Calculated properties

| Crystal | Symmetry | Method | Remark | Result |
|---|---|---|---|---|
| Zr3Pt3ZnIn2 | Amm2 | r2SCAN meta-GGA | - | formation energy -0.92 eV per atom |
| Au2InGa2 | P21/m | r2SCAN meta-GGA | - | volume 20.1 Å³ per atom |
| Na2Sc2TcO6 | C2/m | r2SCAN shifted to the HSE06 gap | - | refractive index at 589 nm (perpendicular to the ab plane) 1.84; refractive index at 589 nm (along a) 2.03; refractive index at 589 nm (along b) 2.05 |
| CaSiO3 | P21/m | r2SCAN meta-GGA | - | elastic constant (C46) 5.1 GPa |
| Sc3Rh2Si4 | C2/m | r2SCAN meta-GGA | - | resistivity times mean free path along worst axis 47.4 ×10⁻¹⁶ Ω m² |
| Mn6NiRh | P4/mmm | r2SCAN meta-GGA | - | field gradient Vzz (Ni) -4.30 ×10²¹ V/m²; field gradient's asymmetry (Ni) 0.00; quadrupole coupling size (Ni) 16.8 MHz; highest NQR line (Ni) 8.42 MHz; field gradient Vzz (Rh) -3.20 ×10²¹ V/m²; field gradient's asymmetry (Rh) 0.00 |
| Y6Sn2SbSe3 | C2/m | r2SCAN+rVV10 | - | interband ε2 (0.5 eV) 4.3; interband ε2 (0.75 eV) 8.7; interband ε2 (1 eV) 11; interband ε2 (1.25 eV) 10; interband ε2 (1.5 eV) 10; interband ε2 (2 eV) 11 |
| Sc2Cu2Ag | P4/mbm | r2SCAN meta-GGA | - | colour CIELAB (L*) 73; colour CIELAB (a*) 8; colour CIELAB (b*) -4; colour CIELAB (C*) 9 |
| Ca2Au17 | R-3m | r2SCAN meta-GGA | - | electrons per atom (filled shells, Au 5d) 9.8; band centre from the Fermi level (filled shells, Au 5d) -4.39 eV |
| C32H16I2N8Sn | P-1 | r2SCAN+rVV10 | - | volume 11.6 Å³ per atom |
| AgAuSn2 | P21/m | r2SCAN meta-GGA | - | unscreened plasma energy of free electrons 6.06 eV; least unscreened plasma energy over polarisations 5.65 eV; lowest plasmon 11.80 eV; plasmonic quality −ε1/ε2 at 633 nm 0.78; sunlight absorbed by an opaque piece 24 %; daylight through a 10 nm film 17 % |
| Au5Sn | P-1 | r2SCAN meta-GGA | - | colour CIELAB (L*) 89; colour CIELAB (a*) -1; colour CIELAB (b*) 12; colour CIELAB (C*) 12 |
| V2(OH)2BrCl | P3m1 | r2SCAN+U+rVV10 | - | energy above hull 70 meV/atom; density 3.80 g/cm³ |
| FeRh8Pt2 | C2/m | r2SCAN meta-GGA | metallic, and in good metals electrons carry most of the heat | bulk over shear modulus 1.98; longitudinal sound speed 5.69 km/s; transverse sound speed 3.13 km/s; mean sound speed 3.48 km/s; Debye temperature 431 K; minimum lattice thermal conductivity 1.1 W/(m K) |
| CeEuCr2O6 | Imm2 | r2SCAN+U | - | site moments (Ce) 0.63 μB; site moments (Eu) 6.23 μB |
| Tb3Zn11 | Immm | r2SCAN meta-GGA | - | elastic constant (C11) 167 GPa; elastic constant (C12) 73.1 GPa; elastic constant (C13) 26.2 GPa; elastic constant (C22) 111 GPa; elastic constant (C23) 68.8 GPa; elastic constant (C33) 155 GPa |